First-principles data

## gas-phase dissociative ionization e⁻ + GeH2(PMe3) → GeH2⁺ (as loosely held pieces) + PMe3 + 2 e⁻
B2GP-PLYP-D3(BJ)//ωB97X-D3(BJ) results
remark: not checked against measurements
thermodynamic threshold (T = 0 K): 10.28 eV

## wurtzite GaN with Lu on 8.33% of the cation sites, (0001) film at 0% biaxial strain, one quasi-random Ga44Lu4N48 cell
r²SCAN results
remark: not checked against measurements
c-axis longitudinal speed of sound under open-circuit conditions: 7.30 km/s

## gas-phase electron-impact dissociative ionization ScCl3(PH3) + e⁻ → PH3⁺ + ScCl3 + 2e⁻
CCSD(T)//ωB97X-D3(BJ) results
remark: not checked against measurements
thermodynamic threshold (T = 0 K): 10.77 eV

## gaseous ZnS, name: zinc monosulfide
CCSD(T)//ωB97X-D3(BJ) results
electron affinity (adiabatic): 2.27 eV

## gas-phase ion-pair formation e⁻ + MoCl4(OEt) → MoCl3(OEt)⁺ + Cl⁻ + e⁻
r²SCAN-D4//ωB97X-D3(BJ) results
remark: not checked against measurements
thermodynamic threshold (T = 0 K): 6.78 eV

## HfCl4 on an a-Al2O3 slab with a surface density of 7.2 F per nm², molecular adsorption, coverage 0.90 nm⁻²
r²SCAN+rVV10 results
remark: one small patch, and a learned potential made the glass; the surface is metastable, as it has a lower form; at best metastable, as a reacted form is lower in r2SCAN+rVV10
surface preparation energy (distortion to the adsorption geometry): 0.77 eV
deformation energy of the adsorbate: 0.81 eV
ΔE_int of the deformed adsorbate and slab: -3.13 eV
ΔEc,nl on adsorption (nonlocal dispersion term): -0.59 eV
change in zero-point energy upon adsorption: 0.03 eV
largest harmonic wavenumber of the adsorbed species: 376 cm⁻¹

## free pair of neutral calcium and mercury atoms, lowest-lying state found, central collision (b = 0), energy in the centre-of-mass frame
scalar-relativistic Hartree-Fock results
remark: not checked against measurements
classical turning point at 1000 eV: 0.639 Å
classical turning point at 3000 eV: 0.4502 Å

## Nd-doped anatase TiO2 with 2 Nd substituting for Ti and 1 oxygen vacancy per 12 formula units, most stable of the configurations tested, unstressed P1 structure, axes as in ideal anatase with a ≤ b, single-domain constant-strain values at 0 K
r²SCAN+rVV10 with PBEsol's Born charges and ε∞ results
remark: this method missed its lab check; the anatase cell is partly reconstructed
smallest principal static dielectric constant εs,min: 20.1
intermediate principal value of the static permittivity tensor: 25.7
largest eigenvalue of the static dielectric tensor: 30.7